| Crystal | Space group | System | Theory | Result |
|---|---|---|---|---|
| C30H26Cu3N4O10 | P-1 | (01-1) surface, ending in H (out of CH) over H (out of CH2), half a plane of H, C, C (out of CH) and 2 H | r2SCAN+rVV10 | outer atoms move out from slab middle (H) 0.11 Å |
| tetragonal IrZr2 | I4/mcm | (101) facet, terminated by Zr over Ir | r2SCAN | outer atoms move out from slab middle (Zr) -0.08 Å |
| tetragonal AgPd2 | I4/mmm | (103) facet, terminated by AgPd2 over AgPd2 | r2SCAN | outer atoms move out from slab middle (Pd) -0.05 Å; outer atoms move out from slab middle (Ag) 0.07 Å |
| tetragonal SrLiN | P42/mmc | (100) facet, terminated by half a layer of Li2N over Sr2N | r2SCAN | outer atoms move out from slab middle (N) -0.49 Å |